First-principles data

| Formula | Symmetry | Functional | Result |
|---|---|---|---|
| Cu$_5$Ni$_5$Ca$_2$ | Pmmm, #47 | DFT-r2SCAN | elastic constant (C11) 254 GPa; elastic constant (C12) 87.2 GPa; elastic constant (C13) 77.4 GPa; elastic constant (C22) 196 GPa; elastic constant (C23) 81.3 GPa; elastic constant (C33) 189 GPa |
| Ta$_2$MnTe$_4$ | C2/m, #12 | DFT-r2SCAN | elastic constant (C44) 48.4 GPa; elastic constant (C55) 23.8 GPa; elastic constant (C66) 18.3 GPa; elastic constant (C15) -10.2 GPa; elastic constant (C25) 9.0 GPa; elastic constant (C35) -4.2 GPa |
| ZnZrLa$_2$ | P4mm, #99 | DFT-r2SCAN | elastic constant (C11) 70.1 GPa; elastic constant (C12) 12.3 GPa; elastic constant (C13) 23.3 GPa; elastic constant (C33) 49.9 GPa; elastic constant (C44) 34.2 GPa; elastic constant (C66) 36.6 GPa |
| C$_{12}$H$_{14}$N$_2$O | P2$_1$, #4 | r2SCAN+rVV10 | elastic constant (C44) 7.4 GPa; elastic constant (C55) 5.1 GPa; elastic constant (C66) 6.1 GPa; elastic constant (C15) -0.5 GPa; elastic constant (C25) -1.4 GPa; elastic constant (C35) 2.5 GPa |
| Sc3MgGa2 | P4/mmm | DFT-r2SCAN | elastic constant (C11) 93.2 GPa; elastic constant (C12) 62.9 GPa; elastic constant (C13) 59.3 GPa; elastic constant (C33) 84.9 GPa; elastic constant (C44) 74.3 GPa; elastic constant (C66) 66.4 GPa |
| MgNi3In2 | Cmmm | DFT-r2SCAN | elastic constant (C44) 85.9 GPa; elastic constant (C55) 80.5 GPa; elastic constant (C66) 23.4 GPa |
| C$_{24}$H$_{24}$B$_2$O$_6$ | P-1, #2 | r2SCAN+rVV10 | elastic constant (C11) 18.6 GPa; elastic constant (C12) 9.9 GPa; elastic constant (C13) 9.0 GPa; elastic constant (C22) 43.8 GPa; elastic constant (C23) 23.4 GPa; elastic constant (C33) 21.2 GPa |
| Zn$_2$Au$_3$Ba$_3$ | Cmcm, #63 | DFT-r2SCAN | elastic constant (C44) 8.1 GPa; elastic constant (C55) 13.1 GPa; elastic constant (C66) 13.0 GPa |
| IrSr$_2$Si$_2$ | C2/m, #12 | DFT-r2SCAN | elastic constant (C44) 50.4 GPa; elastic constant (C55) 36.9 GPa; elastic constant (C66) 36.1 GPa; elastic constant (C15) -5.6 GPa; elastic constant (C25) 7.2 GPa; elastic constant (C35) 2.4 GPa |
| ScCuSrSe$_3$ | P2$_1$/m, #11 | DFT-r2SCAN | elastic constant (C44) 30.3 GPa; elastic constant (C55) 28.3 GPa; elastic constant (C66) 42.9 GPa; elastic constant (C15) -5.3 GPa; elastic constant (C25) -1.2 GPa; elastic constant (C35) 4.6 GPa |
| LaCa$_5$Te$_6$ | C2/m, #12 | r2SCAN+rVV10 | elastic constant (C44) 37.3 GPa; elastic constant (C55) 37.2 GPa; elastic constant (C66) 28.0 GPa; elastic constant (C15) -13.1 GPa; elastic constant (C25) 13.0 GPa; elastic constant (C35) -0.1 GPa |
| TiSc$_5$C$_4$ | C2/m, #12 | DFT-r2SCAN | elastic constant (C11) 254 GPa; elastic constant (C12) 66.7 GPa; elastic constant (C13) 54.9 GPa; elastic constant (C22) 268 GPa; elastic constant (C23) 46.1 GPa; elastic constant (C33) 207 GPa |
| Sn$_3$Ir$_2$MgCa$_2$ | Cm, #8 | DFT-r2SCAN | elastic constant (C11) 108 GPa; elastic constant (C12) 42.3 GPa; elastic constant (C13) 46.5 GPa; elastic constant (C22) 144 GPa; elastic constant (C23) 74.3 GPa; elastic constant (C33) 115 GPa |
| C4H8N10O4 | P21/c | r2SCAN+rVV10 | elastic constant (C11) 24.8 GPa; elastic constant (C12) 18.3 GPa; elastic constant (C13) 17.7 GPa; elastic constant (C22) 76.8 GPa; elastic constant (C23) 30.9 GPa; elastic constant (C33) 40.7 GPa |
| CaO$_2$ (calcium dioxide) | Pna2$_1$, #33 | DFT-r2SCAN | elastic constant (C44) 45.2 GPa; elastic constant (C55) 50.4 GPa; elastic constant (C66) 71.4 GPa |
| ZnRhCaSi$_2$ | I-4m2, #119 | DFT-r2SCAN | elastic constant (C11) 172 GPa; elastic constant (C12) 64.6 GPa; elastic constant (C13) 84.2 GPa; elastic constant (C33) 188 GPa; elastic constant (C44) 66.4 GPa; elastic constant (C66) 41.2 GPa |
| MoSn$_2$F$_8$ | P-1, #2 | r2SCAN+U+rVV10 | elastic constant (C44) 22.7 GPa; elastic constant (C55) 14.4 GPa; elastic constant (C66) 13.2 GPa; elastic constant (C14) -1.9 GPa; elastic constant (C15) 6.0 GPa; elastic constant (C16) 1.6 GPa |
| ReO$_3$F (rhenium trioxyfluoride) | P2/c, #13 | r2SCAN+rVV10 | elastic constant (C46) 8.9 GPa |
| Ag$_3$As$_{11}$ | Cm, #8 | r2SCAN+rVV10 | elastic constant (C44) 24.6 GPa; elastic constant (C55) 19.7 GPa; elastic constant (C66) 18.4 GPa; elastic constant (C15) 3.6 GPa; elastic constant (C25) -0.4 GPa; elastic constant (C35) -0.9 GPa |
| Zn$_6$AgLa$_2$ | Fm-3m, #225 | DFT-r2SCAN | elastic constant (C11) 103 GPa; elastic constant (C12) 50.5 GPa; elastic constant (C44) 0.0 GPa |
| Fe$_{12}$Gd$_2$P$_7$ | Pm, #6 | DFT-r2SCAN | elastic constant (C11) 216 GPa; elastic constant (C12) 106 GPa; elastic constant (C13) 70.7 GPa; elastic constant (C22) 193 GPa; elastic constant (C23) 63.8 GPa; elastic constant (C33) 219 GPa |
| Mo$_2$W | P-1, #2 | DFT-r2SCAN | elastic constant (C45) -23.9 GPa; elastic constant (C46) 0.1 GPa; elastic constant (C56) 0.2 GPa |
| Ni$_6$MoSb | Pmm2, #25 | DFT-r2SCAN | elastic constant (C44) 75.6 GPa; elastic constant (C55) 59.3 GPa; elastic constant (C66) 53.6 GPa |
| Sr3RhO6 | R-3 | DFT-r2SCAN | elastic constant (C15) 5.7 GPa |